First-principles data

C8H6I4 in P-1, #2, under an applied pressure of 3 GPa by r2SCAN+D3(BJ) -> lowest optical phonon at the zone centre (negative if imaginary) 34.04 cm⁻¹
Mg2TiCd in P4/mmm, #123 by MACE-MPA-0 (machine-learned potential) -> shear modulus (Hill average) 33.19 GPa, Young's modulus (Hill average) 84.18 GPa, elastic constant C11 78.79 GPa, elastic constant C12 54.30 GPa, elastic constant C13 47.17 GPa, elastic constant C33 89.38 GPa
Pb4Cd2TeSSe4 in C2, #5, +1.6% isotropic strain within the (100) plane by LDA -> theoretical smallest direct gap 0.573 eV
Ca3MnN3 in Cmcm, #63 by AM05 (remark: not the ground state; doubtful: the smearing may have much effect on the result) -> largest spin moment on one atom 1.431 μB
Ca2Ir3As4 in P4mm, -0.75% uniaxial strain along [001] by r2SCAN (remark: doubtful) -> density of states within about 0.2 eV of the Fermi level 0.357 states/eV per atom
CoFe in C2/m, #12, +3% isotropic strain within the (001) plane by PBEsol (remark: doubtful) -> mean in-plane stress, positive in tension 10.34 GPa
MgTi2Pt4Zn in R-3m, #166 by MS-PBEl -> density of states within about 0.2 eV of the Fermi level 0.632 states/eV per atom
SrBiFeZrO6 in R3, #146 by PET-OMat-S (machine-learned potential) (remark: not the ground state) -> bulk modulus 118 GPa
CrPdNi6 in P4/mmm, #123 by r2SCAN -> density of states within about 0.4 eV of the Fermi level 1.164 states/eV per atom, spin polarisation near the Fermi level -41.90 %, largest spin moment on one atom 2.669 μB
FrRb2NbTe4 in I-42m, #121 by r2SCAN -> hole mass (harmonic mean over directions) 0.914 m_e
Ti4TaC5 in I4/m by BEEF-vdW -> energy of formation -0.88 eV/atom
PdF2 in Pa-3, #205 by HSE06 -> theoretical band gap 0.00 eV
NpSO5, sheet, +1.2% biaxial strain in its plane by r2SCAN -> largest spin moment on one atom 1.127 μB
PdAuAl2 in P-3m1, #164, in the unit cell of PdAuIn2 by r2SCAN -> density of states within about 0.2 eV of the Fermi level 0.440 states/eV per atom, mean Fermi velocity 8.480 10⁵ m/s, shear modulus (Hill average) 9.49 GPa, Young's modulus (Hill average) 25.18 GPa, elastic constant C11 29.46 GPa, elastic constant C12 5.11 GPa
Lu4CO3 in Cmmm, #65, -4.5% isotropic strain within the (001) plane by MACE-MPA-0 (machine-learned potential) -> volume 12.7 Å³/atom
ZrPtGe in Pnma by LDA -> density of states within about 0.4 eV of the Fermi level 0.306 states/eV per atom
Pb2MnNSb in P4/mmm, #123 by vdW-DF-C09 (remark: not the ground state) -> density of states within about 0.2 eV of the Fermi level 0.540 states/eV per atom, spin polarisation near the Fermi level -1.18 %, largest spin moment on one atom 3.817 μB
Zr2Ta3NbN2 in P4mm, +0.8% biaxial strain in the (001) plane by N12 -> density of states within about 0.2 eV of the Fermi level 0.636 states/eV per atom
W3MoO12 in I4mm, at 3 GPa by mTASK (remark: doubtful) -> mean electron mass 0.28 m_e
Al4N3P in Cm by PBEsol (remark: doubtful: the gap is so narrow that the bands may be inverted) -> hole mass (harmonic mean over directions) 0.387 m_e
SrTaO2 in C2/m, #12 by r2SCAN -> volume 13.4 Å³/atom
Zn3HgS3Se in Amm2, #38 by HSE12s -> theoretical band gap 2.21 eV
ZnMoF6 in P4/mmm, #123, ordered, space group P4/mmm, 33% unlike pairs by PET-OMat-S (machine-learned potential) -> energy relative to the Fm-3m order 173.7 meV/atom
Mg2AlBiO6 in R3, #146, -0.8% isotropic strain within the (0001) plane by PBEsol -> mean electron mass 0.38 m_e